First-principles data

Task: estimate the r²SCAN shifted to the HSE06 gap result for Sr3AlHO4 [I4/mcm].
Answer: lowest photon energy with direct absorption coefficient α_dir ≥ 1 μm⁻¹ 6.17 eV, calculated excess of the optical onset over the energy gap 0.12 eV, lowest photon energy with direct absorption coefficient α_dir ≥ 10 μm⁻¹ 6.58 eV, direct absorption coefficient at 589 nm 0.00 per μm and ideal solar cell efficiency η (thickness L = 0.5 μm, direct absorption) 0.0 %

Task: estimate the r²SCAN result for the Mössbauer signal from 189Os nuclei in K2IrOs3O12 [C2].
Answer: site-averaged isomer shift δIS referenced to a ¹⁸⁹Ir source -0.74 mm/s